First-principles data

Task: estimate the HSE06 result for the (10-10) surface of Ti3ZnN in P63/mmc (9.8 Å film).
Answer: electron work function 4.39 eV

Task: estimate the r2SCAN+D3(BJ)-ATM result for MgPd6Ag5 in Cmmm.
Answer: average DOS within approximately ±0.4 eV of the Fermi level 0.401 states/eV per atom

Task: estimate the vdW-DF-C09 result for a neutral Sb antisite on the Bi site (SbBi) (site 3 of 3) in trigonal ScBi3Sb2Te9 in P3m1 (45-atom supercell, referenced to the pure elements) (remark: doubtful: it includes the strain energy of another functional's geometry).
Answer: E_form 0.26 eV

Task: estimate the HSE06 result for the (110) surface of RbCl2F in P4/mmm (8.4 Å film).
Answer: calculated band gap 4.27 eV

Task: estimate the LDA result for Au-site Pt (PtAu) in cubic BaAuGe in P2_13 (25% Pt doping).
Answer: average DOS within approximately ±0.4 eV of the Fermi level 0.485 states/eV per atom

Q: What does HSE06 give for a (010)-oriented surface of monoclinic MnOF2 in P2_1/c (slab thickness = 12.3 Å)?
A: The total magnetic moment per atom is 1.00 μ_B/atom.

Q: What does PBEsol give for a neutral Mn antisite on the Pd site (MnPd) (site 1 of 5) in tetragonal WMnPd14 in P4/mmm (32-atom host supercell)?
A: The average DOS within approximately ±0.4 eV of the Fermi level is 1.012 states/eV per atom, the spin polarization P close to the Fermi level is 5.20 %, the net spin magnetisation per cell is 12.4 Bohr magnetons and the maximum atom-resolved spin moment is 3.931 Bohr magnetons.

Q: What does HLE16 give for a sheet of Ga2TeSe in P63mc (3 layers) (remark: doubtful)?
A: The ionization energy is 7.09 eV.

Task: estimate the WC result for a neutral Ba interstitial (Ba(i)) in monoclinic BaAuSbTe3 in P2_1/m (24-atom host supercell).
Answer: calculated E_LUMO − E_HOMO 0.000 eV

Q: What does PET-OMAD-S (machine-learned potential) give for a neutral Al-on-Nb antisite in Ti2NbAl3 in Cmmm (36-atom cell, from the pure elements)?
A: The E_form is 0.04 eV.

Q: What does r²SCAN give for a neutral C vacancy (site 1 of 2) in Ti3VC3 in Cmcm (28-atom cell)?
A: The average nearest-neighbor outward relaxation at the defect site is 0.090 Å and the maximum host-atom displacement Δr_max is 0.137 Å.

Task: estimate the SOGGA result for a (010)-oriented surface of monoclinic NaMn3O6 in C2/m (slab thickness = 4.2 Å) (remark: doubtful: the gap is so narrow that the bands may be crossed or inverted).
Answer: calculated band gap 0.13 eV

Q: What does r²SCAN give for a sheet of BSe in R3m (1 layer)?
A: The electron affinity is 2.88 eV.

Task: estimate the LDA result for rhombohedral Sc4NiPt3Se14 in R-3m (remark: doubtful: it includes the strain energy of another functional's geometry).
Answer: enthalpy of formation -0.86 eV atom⁻¹

Q: What does PBEsol give for monoclinic Ta2Se3 in P2_1/m?
A: The enthalpy of formation is -0.79 eV atom⁻¹.

Task: estimate the HSE06+D3(BJ) result for a sheet of orthorhombic PdF4 in Cmce (thickness of 2 layers).
Answer: ionization energy 10.73 eV

Q: What does r²SCAN give for O-site N (NO) (site 1 of 3) in monoclinic La2Si2O7 in C2/m (sublattice concentration 1/21)?
A: The net spin magnetisation per cell is 1 Bohr magnetons and the maximum atom-resolved spin moment is 0.605 Bohr magnetons.

Task: estimate the r²SCAN result for Ir-site Mn (MnIr) in trigonal Mg6IrBi2 in P31m (sublattice concentration 1/6).
Answer: substitution energy E_sub 1.77 eV

Task: estimate the HSE12 result for a (010)-oriented surface of orthorhombic V4NiGa in Cmmm (slab thickness = 12.4 Å) (remark: doubtful: it includes the strain energy of another functional's geometry).
Answer: surface energy γ 3.85 J/m2

Q: What does PBEsol give for Ni substituting for Pd in ZrPdIn5 in P4/mmm (16.7% Ni)?
A: The average DOS within approximately ±0.4 eV of the Fermi level is 0.489 states/eV per atom.

Task: estimate the EV93 result for a neutral N interstitial (N(i)) in orthorhombic GaAlBN3 in Cmc2_1 (24-atom host supercell).
Answer: net spin magnetisation per cell 1 Bohr magnetons and maximum atom-resolved spin moment 0.275 Bohr magnetons

Task: estimate the r2SCAN+SOC result for a (11-20)-oriented surface of hexagonal Ti4SiC2Sb in P-6m2 (slab thickness = 4.7 Å).
Answer: electron work function 3.73 eV

Q: What does HSE06 give for a (110)-oriented surface of cubic Nb3Rh in Fm-3m (slab thickness = 9.0 Å) (remark: doubtful: it includes the strain energy of another functional's geometry)?
A: The surface energy γ is 2.48 J/m2.

Task: estimate the HSEsol result for orthorhombic Ca2RhPdSn4 in Amm2.
Answer: average DOS within approximately ±0.4 eV of the Fermi level 0.302 states/eV per atom

Q: What does LDA give for a neutral Al antisite on the Pb site (AlPb) (site 2 of 2) in rhombohedral NaAlPb2O6 in R3 (40-atom host supercell)?
A: The net spin magnetisation per cell is 1 Bohr magnetons and the maximum atom-resolved spin moment is 0.206 Bohr magnetons.

Q: What does PBEsol give for a (110)-oriented surface of cubic MgPtIn in F-43m (slab thickness = 8.9 Å)?
A: The average DOS within approximately ±0.2 eV of the Fermi level is 0.431 states/eV per atom.

Q: What does HSE06 give for a rhenium dopant on a tin site in stannite CZTS (1 in 5)?
A: The calculated widest gap in the density of states around EF is 1.025 eV, the calculated E_LUMO − E_HOMO is 1.025 eV, the net spin magnetisation per cell is 1 Bohr magnetons and the maximum atom-resolved spin moment is 0.554 Bohr magnetons.

Task: estimate the HSE06 result for a neutral vacant Pd site (VPd) (next to 11 Au and 1 Pd) in orthorhombic Pd3Au13 in Amm2 (palladium-rich, 32 atoms/cell) (remark: doubtful: it includes the strain energy of another functional's geometry).
Answer: E_form 1.16 eV

Q: What does HSE06 give for monoclinic NiRu3Co4Si3Ge in Pm?
A: The calculated band gap is 0.00 eV.

Task: estimate the PBEsol result for a (110)-oriented surface of tetragonal YNpSb2 in P4/mmm (slab thickness = 6.1 Å).
Answer: surface energy γ 0.69 J/m2

Task: estimate the r2SCAN-L result for Hf2PdAu3 in P4mm.
Answer: average DOS within approximately ±0.2 eV of the Fermi level 0.295 states/eV per atom

Task: estimate the LDA result for a sheet of monoclinic Mo4S5Se2Te in Pm (1-layer).
Answer: calculated direct gap Eg,dir 1.678 eV